MoCo2Al in P4/mmm, on the lattice of NbCo2Al | r²SCAN | electronic DOS in a window of about ±0.2 eV centered on the Fermi energy 0.484 states/eV per atom | mean magnitude of the group velocity on the Fermi surface 3.838 10⁵ m/s | directionally averaged bare plasma frequency 4.524 eV | Drude ħω_p (ab-plane component) 4.660 eV | Drude plasma energy ħω_p along the c axis 4.240 eV | orientation-averaged ρλ product 13.13 10⁻¹⁶ Ω m²
PdMgSb in F4̄3m, No. 216, constrained to the MgNiSb lattice | revTPSS | electronic DOS in a window of about ±0.2 eV centered on the Fermi energy 0.350 states/eV per atom | mean magnitude of the group velocity on the Fermi surface 9.221 10⁵ m/s
WSiC2 in P-4m2 | r²SCAN | electronic DOS in a window of about ±0.2 eV centered on the Fermi energy 0.446 states/eV per atom
AsAlNSb in R3m | GGA-PBE | electronic DOS in a window of about ±0.2 eV centered on the Fermi energy 0.056 states/eV per atom
IrPtRuNb in P4mm, No. 99 | GGA-PBE | electronic DOS in a window of about ±0.2 eV centered on the Fermi energy 0.731 states/eV per atom | mean magnitude of the group velocity on the Fermi surface 4.040 10⁵ m/s
diamond cubic tin, uniaxially strained by +2% along [111] | GGA-PBE | electronic DOS in a window of about ±0.2 eV centered on the Fermi energy 0.083 states/eV per atom | strain energy 2.583 meV per atom | stress along the uniaxial loading direction (positive for tension) 1.180 GPa
NbTaHfN₃ in I4mm, No. 107 | GGA-PBEsol | electronic DOS in a window of about ±0.2 eV centered on the Fermi energy 0.381 states/eV per atom | polycrystalline shear modulus in the Voigt-Reuss-Hill approximation 131.2 GPa | modulus of elasticity (Hill average) 345.1 GPa | elastic constant C11 517.9 GPa | elastic constant C12 326.9 GPa | elastic constant C13 123.1 GPa
Ti2AgAl in I4/mmm, on the lattice of Ti2CuAl | GGA-PBEsol | electronic DOS in a window of about ±0.2 eV centered on the Fermi energy 1.135 states/eV per atom | mean magnitude of the group velocity on the Fermi surface 3.290 10⁵ m/s | highest spin moment of any atom 0.000 μ_B | directionally averaged bare plasma frequency 5.056 eV | Drude ħω_p (ab-plane component) 5.406 eV | Drude plasma energy ħω_p along the c axis 4.272 eV
NiAs-type SnPt | optB88-vdW | electronic DOS in a window of about ±0.2 eV centered on the Fermi energy 0.402 states/eV per atom | mean magnitude of the group velocity on the Fermi surface 9.010 10⁵ m/s
zinc selenide (ZnSe) in P6₃/mmc, No. 194 | revPBE (remark: doubtful) | electronic DOS in a window of about ±0.2 eV centered on the Fermi energy 0.077 states/eV per atom
In₂CuAg in P3m1, No. 156 | GGA-PBE | electronic DOS in a window of about ±0.2 eV centered on the Fermi energy 0.348 states/eV per atom
Ti2InN in P63/mmc | r²SCAN | electronic DOS in a window of about ±0.2 eV centered on the Fermi energy 0.537 states/eV per atom
Ni₂LaP₂ in I4/mmm, No. 139 | GGA-PBEsol | electronic DOS in a window of about ±0.2 eV centered on the Fermi energy 0.367 states/eV per atom | directionally averaged bare plasma frequency 4.051 eV | Drude ħω_p (ab-plane component) 3.857 eV | Drude plasma energy ħω_p along the c axis 4.415 eV | orientation-averaged ρλ product 14.94 10⁻¹⁶ Ω m² | (ρλ)_ab 16.58 10⁻¹⁶ Ω m²
Ni3Sn-type InTi₃ | GGA-PBEsol (remark: doubtful) | electronic DOS in a window of about ±0.2 eV centered on the Fermi energy 0.867 states/eV per atom
Rh2CuAl in Pmm2 | GGA-PBE | electronic DOS in a window of about ±0.2 eV centered on the Fermi energy 0.590 states/eV per atom | mean magnitude of the group velocity on the Fermi surface 4.314 10⁵ m/s
Nb2C in P-3m1 | GGA-PBE | electronic DOS in a window of about ±0.2 eV centered on the Fermi energy 0.465 states/eV per atom